First-principles data

ordered Ba0.5Sr0.5Fe2O4 in P-31m, trigonal; DFT (r2SCAN); total magnetic moment per atom 0.00 μB/atom
V3O5(OH) in Pmn21; DFT (r2SCAN); total magnetic moment per atom 0.40 μB/atom
CoCrH2O4 in Pmc21, orthorhombic; DFT (r2SCAN); volume per atom 8.4 A^3/atom
Li2FeInO4 in I-4m2; r2SCAN+U; crystal density 5.16 g cm⁻³; energy relative to the most stable decomposition products 29 meV atom⁻¹
Rb2KCrO4 in C2/m; r2SCAN+U; volume per atom 18.9 A^3/atom
BrMn2N in I-42d, tetragonal; DFT (r2SCAN); largest atom-resolved magnetic moment 3.64 μB; μ0M 0.00 T; energy change from FM to the most stable non-FM ordering -307 meV per magnetic atom
ordered Cs0.5K0.5CdF3 in Pmc21, orthorhombic; r2SCAN+rVV10; total magnetic moment per atom 0.00 μB/atom
HgS2Se in C2/c, monoclinic; DFT (r2SCAN); clamped-ion permittivity ε∞ computed with the r2SCAN functional 7.53
Al2As2K2O7 in Cm, monoclinic; r2SCAN+rVV10; total magnetic moment per atom 0.00 μB/atom
RaBa2Cl6 in P-3m1; DD-r2SCANH with spin-orbit coupling; computed band gap 8.50 eV
As2CoO6 in P-31m, trigonal, double counting: following, kelvin: 600; PBEsol+DMFT at 600 K, paramagnetic; paramagnetic bandgap Eg calculated with DMFT 2.7 eV; DMFT long-time local moment along one axis in the paramagnetic state, maximum over sites 2.9 μB; maximum root-mean-square z component of the instantaneous local moment in DMFT 2.91 μB
Fr4MnO4F in P21/m; r2SCAN+U; weight fraction released as O2 in the first step 1.6 %
Cd2Li3MgP3 in C2/m, monoclinic; DFT (r2SCAN); heat of formation -0.64 eV atom⁻¹
CsLiMoP2 in I-4m2, tetragonal; DFT (r2SCAN); heat of formation -0.51 eV atom⁻¹
Mn5Co4B3 in Amm2; DFT (r2SCAN); total magnetic moment per atom 1.81 μB/atom
F6LiMnV in P42nm, tetragonal; r2SCAN+rVV10; crystal density 3.67 g cm⁻³; energy relative to the most stable decomposition products -3 meV atom⁻¹; atomisation energy per atom 4.87 eV atom⁻¹; vs experiment: F6LiMnV (trigonal, LiMnGaF6 type, P321): density 3.705 g/cm³ (X-ray density)